Computed values

[r2SCAN] PdBi [P63/mmc]: share of sunlight that a flat surface absorbs = 26 %, plasmonic quality −ε1/ε2 at 800 nm = 1.18, reflectance at 800 nm = 80 %, transmittance of daylight through a film 10 nm thick = 29 %
[r2SCAN+rVV10] KThSe4 [Cmmm]: share of sunlight that a flat surface absorbs = 58 %, plasmonic quality −ε1/ε2 at 633 nm = 0.90, reflectance at 633 nm = 43 %
[r2SCAN+rVV10] alpha-gold monoselenide [C2/m]: share of sunlight that a flat surface absorbs = 60 %, plasmonic quality −ε1/ε2 at 633 nm = 0.00, reflectance at 633 nm = 42 %, transmittance of daylight through a film 10 nm thick = 42 %, contrast of the reflectance between polarisations at 633 nm = 31 points, mean ε2 of the transitions between bands from 800 to 2500 nm = 7.0
[r2SCAN+rVV10] Cu4HgTe4 [Immm]: share of sunlight that a flat surface absorbs = 52 %, plasmonic quality −ε1/ε2 at 633 nm = 0.00, reflectance at 633 nm = 38 %
[r2SCAN] RbSrRh4As4 [Cmmm]: share of sunlight that a flat surface absorbs = 56 %, plasmonic quality −ε1/ε2 at 633 nm = 0.00, reflectance at 633 nm = 36 %, transmittance of daylight through a film 10 nm thick = 31 %, contrast of the reflectance between polarisations at 633 nm = 9 points, mean ε2 of the transitions between bands from 800 to 2500 nm = 13.8
[r2SCAN] CaCu4Al [Cmmm]: share of sunlight that a flat surface absorbs = 23 %, plasmonic quality −ε1/ε2 at 633 nm = 1.92, reflectance at 633 nm = 80 %, transmittance of daylight through a film 10 nm thick = 46 %, contrast of the reflectance between polarisations at 633 nm = 6 points, mean ε2 of the transitions between bands from 800 to 2500 nm = 24.2
[r2SCAN] W2NiB2 [Immm]: share of sunlight that a flat surface absorbs = 43 %, plasmonic quality −ε1/ε2 at 633 nm = 0.00, reflectance at 633 nm = 52 %, contrast of the reflectance between polarisations at 633 nm = 3 points, ratio of the second-greatest to the greatest of the three principal plasma energies = 0.96
[r2SCAN+rVV10] Ti2VAu [P42/mmc]: share of sunlight that a flat surface absorbs = 38 %, plasmonic quality −ε1/ε2 at 633 nm = 0.33, reflectance at 633 nm = 65 %, transmittance of daylight through a film 10 nm thick = 21 %, contrast of the reflectance between polarisations at 633 nm = 8 points, mean ε2 of the transitions between bands from 800 to 2500 nm = 50.3
[r2SCAN+rVV10] Ti2CdC MAX phase: share of sunlight that a flat surface absorbs = 47 %, plasmonic quality −ε1/ε2 at 633 nm = 0.01, reflectance at 633 nm = 48 %, transmittance of daylight through a film 10 nm thick = 35 %, contrast of the reflectance between polarisations at 633 nm = 3 points
[r2SCAN] C14 HfAl2 [P63/mmc]: share of sunlight that a flat surface absorbs = 41 %, plasmonic quality −ε1/ε2 at 450 nm = 0.02, reflectance at 450 nm = 56 %, contrast of the reflectance between polarisations at 450 nm = 2 points
[r2SCAN] InZrSe2 [P-3m1]: share of sunlight that a flat surface absorbs = 59 %, plasmonic quality −ε1/ε2 at 633 nm = 0.00, reflectance at 633 nm = 32 %, transmittance of daylight through a film 10 nm thick = 40 %, contrast of the reflectance between polarisations at 633 nm = 1 points, ratio of the second-greatest to the greatest of the three principal plasma energies = 1
[r2SCAN+rVV10] InGaS [P-3m1]: share of sunlight that a flat surface absorbs = 40 %, plasmonic quality −ε1/ε2 at 633 nm = 0.53, reflectance at 633 nm = 62 %, transmittance of daylight through a film 10 nm thick = 51 %, contrast of the reflectance between polarisations at 633 nm = 24 points, ratio of the second-greatest to the greatest of the three principal plasma energies = 1
[r2SCAN] Ca2Mg2Cd [I4/mmm]: share of sunlight that a flat surface absorbs = 25 %, plasmonic quality −ε1/ε2 at 532 nm = 1.93, reflectance at 532 nm = 78 %, transmittance of daylight through a film 10 nm thick = 40 %, contrast of the reflectance between polarisations at 532 nm = 6 points
[r2SCAN] SrPt3P [P4/nmm]: share of sunlight that a flat surface absorbs = 45 %, plasmonic quality −ε1/ε2 at 532 nm = 0.13, reflectance at 532 nm = 57 %, transmittance of daylight through a film 10 nm thick = 21 %, contrast of the reflectance between polarisations at 532 nm = 8 points
[r2SCAN+rVV10] CaCuSbAs [P4/nmm]: share of sunlight that a flat surface absorbs = 40 %, plasmonic quality −ε1/ε2 at 633 nm = 1.04, reflectance at 633 nm = 60 %, transmittance of daylight through a film 10 nm thick = 63 %, contrast of the reflectance between polarisations at 633 nm = 55 points
[r2SCAN+rVV10] LuMgRh2 [Fm-3m]: share of sunlight that a flat surface absorbs = 38 %, plasmonic quality −ε1/ε2 at 633 nm = 0.70, reflectance at 633 nm = 59 %, transmittance of daylight through a film 10 nm thick = 35 %, contrast of the reflectance between polarisations at 633 nm = 0 points, mean ε2 of the transitions between bands from 800 to 2500 nm = 32.2